DFT-LDA predicts that Sc2InN3 (space group No. 164) ([0001] axis strained uniaxially by +1%) has an electron effective mass m* of 0.51 m₀.